DFT results

* amorphous InGaZnO4, O atom (bonded to 2 In, 1 Ga and 1 Zn at 1.97 to 2.54 Å), defect-free, quenched sample 5: LAK on r²SCAN geometries (remark: such values missed their lab check; a learned potential made the glass) C_Q(¹⁷O) 1.58 MHz
* Si4O5N2 on Si(001), Si dangling bond (backed by three Si, a model of the Pb1 centre) with added O near the interface, 1.1 Å into the Si from interface 2: r²SCAN (remark: one site in one model; the site was built around H, so may be tight; a lower structure may be missing; the passivant also bonds to other atoms; a nearby site is lower; a lower state of another sort isn't counted; includes a wider rearrangement of the stack; not checked against measurements) E_bind of O (isolated-atom reference, positive = stable against loss of the atom), same charge +1 with and without the atom 5.01 eV, E_bind of O (isolated-atom reference, positive = stable against loss of the atom), same charge 0 with and without the atom 4.95 eV
* lanthanum-doped wurtzite AlN (8.33% of cation sites), (0001) film at +3% biaxial strain, one quasi-random Al44La4N48 cell: GGA-PBEsol (remark: the same calculation in HSE06 missed its lab check) calculated band gap (counting any defect levels) 2.7 eV
* gas-phase dissociative electron attachment e⁻ + EtPO3H2 → CH3CH2P(O)OH + OH⁻, parent molecule: ethylphosphonic acid: r²SCAN-D4//ωB97X-D3(BJ) (remark: not checked against measurements) thermodynamic energy threshold E_thr at 0 K 3.24 eV
* C2H2 adsorbed on hydroxylated monoclinic HfO2(-111), with 2.3 terminal OH and 2.3 bridging OH per nm², coverage 0.76 per nm², intact: HSE06-D3//r²SCAN+rVV10 (remark: not checked against measurements; a bond of the surface opens) binding energy to the surface (negative if bound) -0.83 eV
* single F adatom on clean AlN(10-10): r²SCAN+rVV10 shortest distance to an Al atom at the most stable adsorption site 1.66 Å, h_ad at the global-minimum site (zero at the clean surface's outermost atom) 1.73 Å, net Bader charge at the lowest-energy adsorption site -0.89 e, adatom spin moment magnitude (Hirshfeld) at the preferred adsorption site 0.01 μB
* Si(001)–HfO2 interface, O atom (bonded to 3 Hf at 2.03 to 2.11 Å; 2.6 Å from the defect's centre; 5.2 Å into the amorphous HfO2 from the interface) at an O vacancy (charge 0; 4.2 Å into the amorphous HfO2 from the interface) in a stack: PBEsol ΔSCF on HSE06 geometries (remark: atoms' shifts narrowly missed their lab check; one small model of the interface) defect-induced shift in the O 1s binding energy of the same atom 0.01 eV, O 1s chemical shift due to initial-state effects, relative to the same atom in the defect-free system 0.10 eV, O 1s ΔBE, final-state part (with defect minus without, same atom) -0.09 eV
* aqueous conversion of [Ge(C2H2O3)(OH)2(H2O)] (trigonal bipyramidal, singlet, ligand bound by 1 alcohol O and 1 carboxyl O) to [Ge(C2H3O3)(OH)3(H2O)] (trigonal bipyramidal, singlet, ligand bound by 1 carboxyl O, protonated at alcohol O), balanced by liquid water; ligand, in any protonation state: glycolate: PBE0-D3(BJ)/SMD//B3LYP-D4 with no outer waters (remark: not checked against measurements) ΔG⦵ at 25 °C 22.6 kJ mol⁻¹